formula	space group	theory	remark	net spin moment [μB per atom]
MnFe3Pd	#107	vdW-DF-C09	-	2.15
USnS	#129	DFT-HSE06	doubtful: the cells may be in different spin or electronic states, so their differences needn't come from the stated change	1.01